DFT results

RPBE on r²SCAN+rVV10 geometries run on a shorted capacitor of wurtzite GaN (0001) between Si-ended CoSi2(111) electrodes, 8 cation planes thick, fluorite-type CoSi2 strained to fit the film, abrupt single-domain model (remark: the same calculation in HSE06 missed its lab check; an electrode reconstructed; a band edge is near the Fermi level in r2SCAN+rVV10, so carriers may spill into the film; in GaN, electron barriers came out too high and hole barriers too low) finished: φBn at the interface where P points from the electrode into the film = 0.09 eV, n-type SBH (polarization into the interface) = 0.93 eV, hole Schottky barrier height with polarization pointing away from the interface = 1.91 eV, φBp at the interface where P points from the film into the electrode = 1.06 eV
PBEsol on r²SCAN+rVV10 geometries run on a shorted capacitor of wurtzite Al0.67Sc0.33N (0001) between Pt(111) electrodes, 8 cation planes thick, ordered alloy with zigzag chains of the rarer cation, fcc Pt strained to fit the film, abrupt single-domain model, with Al in place of all the outermost cations at its top interface, polarized toward the top interface (remark: the same calculation in HSE06 missed its lab check) finished: φBn at the interface where P points from the electrode into the film = 1.43 eV, n-type SBH (polarization into the interface) = 1.59 eV, hole Schottky barrier height with polarization pointing away from the interface = 1.32 eV, φBp at the interface where P points from the film into the electrode = 1.17 eV
PBEsol in Quantum ESPRESSO on r²SCAN+rVV10 geometries run on TiN/GaN/TiN stack in short circuit ((0001)-oriented wurtzite film, Ti-terminated (111) electrodes), 8 cation planes thick, rock-salt TiN strained to fit the film, abrupt single-domain model (remark: the same calculation in HSE06 missed its lab check; the electrode is strained by up to 6.6%; carriers spilled into the film in r2SCAN+rVV10, so barriers and fields reflect a pinned band edge, not the interface; in GaN, electron barriers came out too high and hole barriers too low) finished: φBn at the interface where P points from the electrode into the film = -0.10 eV, n-type SBH (polarization into the interface) = 0.46 eV, hole Schottky barrier height with polarization pointing away from the interface = 2.02 eV, φBp at the interface where P points from the film into the electrode = 1.46 eV
RPBE on r²SCAN+rVV10 geometries run on polar Pca2_1 ZrO₂(001) slab between the Ta faces of two TaC(111) electrodes shorted together, 8 cation planes thick, rock-salt TaC strained to fit the film, abrupt single-domain model, polarization counted from cubic fluorite (remark: the same calculation in HSE06 missed its lab check) finished: φBn at the interface where P points from the electrode into the film = 0.79 eV, n-type SBH (polarization into the interface) = 1.35 eV, hole Schottky barrier height with polarization pointing away from the interface = 3.17 eV, φBp at the interface where P points from the film into the electrode = 2.61 eV
RPBE on r²SCAN+rVV10 geometries run on tetragonal BaTiO₃(001) film (space group P4mm) between two short-circuited SrO-terminated SrRuO₃(001) electrodes, 17 cation planes thick, ending in TiO2, cubic perovskite SrRuO3 strained to fit the film, abrupt single-domain model, with Hf in place of all the outermost cations at its top interface, polarized toward the top interface (remark: the same calculation in HSE06 missed its lab check; a band edge may be pinned at the Fermi level) finished: φBn at the interface where P points from the electrode into the film = 0.92 eV, n-type SBH (polarization into the interface) = 0.20 eV, hole Schottky barrier height with polarization pointing away from the interface = 0.97 eV, φBp at the interface where P points from the film into the electrode = 1.69 eV
TASK on r²SCAN+rVV10 geometries run on a shorted capacitor of polar (Pca21) Hf0.5Zr0.5O2 (001) between W(110) electrodes, 8 cation planes thick, ordered alloy, bcc W strained to fit the film, abrupt single-domain model, polarization counted from cubic fluorite, with Ti in place of all the outermost cations at its top interface, polarized away from the top interface (remark: the same calculation in HSE06 missed its lab check) finished: φBn at the interface where P points from the electrode into the film = 2.18 eV, n-type SBH (polarization into the interface) = 2.33 eV, hole Schottky barrier height with polarization pointing away from the interface = 3.20 eV, φBp at the interface where P points from the film into the electrode = 3.05 eV
LDA on r²SCAN+rVV10 geometries run on shorted metal-ferroelectric-metal structure of Pca2_1 Hf₀.₅Zr₀.₅O₂(001) with Mo(110) as top and bottom electrodes, 8 cation planes thick, ordered alloy, bcc Mo strained to fit the film, abrupt single-domain model, polarization counted from cubic fluorite, with 1 O removed for each outermost cation at its top interface, polarized toward the top interface (remark: the same calculation in HSE06 missed its lab check) finished: φBn at the interface where P points from the electrode into the film = 1.16 eV, n-type SBH (polarization into the interface) = 0.33 eV, hole Schottky barrier height with polarization pointing away from the interface = 2.79 eV, φBp at the interface where P points from the film into the electrode = 3.63 eV
TASK on r²SCAN+rVV10 geometries run on shorted metal-ferroelectric-metal structure of Pca2_1 Hf₀.₅Zr₀.₅O₂(111) with Ru(0001) as top and bottom electrodes, 6 cation planes thick, ordered alloy, hcp Ru strained to fit the film, abrupt single-domain model, polarization counted from cubic fluorite, with 1 O removed for each outermost cation at its top interface, polarized toward the top interface (remark: the same calculation in HSE06 missed its lab check) finished: φBn at the interface where P points from the electrode into the film = 2.07 eV, n-type SBH (polarization into the interface) = 1.66 eV, hole Schottky barrier height with polarization pointing away from the interface = 3.23 eV, φBp at the interface where P points from the film into the electrode = 3.65 eV
HSE06 band edges on the r²SCAN+rVV10 line-up run on TiN/Al₀.₆₇Sc₀.₃₃N/TiN stack in short circuit ((0001)-oriented wurtzite film, Ti-terminated (111) electrodes), 10 cation planes thick, ordered alloy with zigzag chains of the rarer cation, rock-salt TiN strained to fit the film, abrupt single-domain model (remark: this method missed its lab check; the electrode is strained by up to 5.6%) finished: φBn at the interface where P points from the electrode into the film = 1.04 eV, n-type SBH (polarization into the interface) = 2.13 eV, hole Schottky barrier height with polarization pointing away from the interface = 3.25 eV, φBp at the interface where P points from the film into the electrode = 2.16 eV
RPBE on r²SCAN+rVV10 geometries run on short-circuited Pt/PbTiO₃/Pt heterostructure (tetragonal P4mm film, all layers (001)-oriented), 17 cation planes thick, ending in TiO2, fcc Pt strained to fit the film, abrupt single-domain model, with Zr in place of all the outermost cations at its top interface, polarized toward the top interface (remark: the same calculation in HSE06 missed its lab check; a band edge is near the Fermi level in r2SCAN+rVV10, so carriers may spill into the film) finished: φBn at the interface where P points from the electrode into the film = 0.90 eV, n-type SBH (polarization into the interface) = 1.59 eV, hole Schottky barrier height with polarization pointing away from the interface = 0.91 eV, φBp at the interface where P points from the film into the electrode = 0.22 eV
RPBE on r²SCAN+rVV10 geometries run on Mo(110)/w-Al₀.₆₇Sc₀.₃₃N(0001)/Mo(110) capacitor in short circuit, 8 cation planes thick, ordered alloy with zigzag chains of the rarer cation, bcc Mo strained to fit the film, abrupt single-domain model (remark: the same calculation in HSE06 missed its lab check) finished: φBn at the interface where P points from the electrode into the film = 0.92 eV, n-type SBH (polarization into the interface) = 1.27 eV, hole Schottky barrier height with polarization pointing away from the interface = 2.08 eV, φBp at the interface where P points from the film into the electrode = 1.73 eV
RPBE on r²SCAN+rVV10 geometries run on short-circuited Cr/BaTiO₃/Cr heterostructure (tetragonal P4mm film, all layers (001)-oriented), 17 cation planes thick, ending in BaO, bcc Cr strained to fit the film, abrupt single-domain model, polarity named as it started (remark: the same calculation in HSE06 missed its lab check; the film lost most of its polarization as it relaxed; carriers spilled into the film in r2SCAN+rVV10, so barriers and fields reflect a pinned band edge, not the interface; rough, as the potential in the film isn't linear) finished: φBn at the interface where P points from the electrode into the film = -0.47 eV, n-type SBH (polarization into the interface) = -0.48 eV, hole Schottky barrier height with polarization pointing away from the interface = 2.30 eV, φBp at the interface where P points from the film into the electrode = 2.31 eV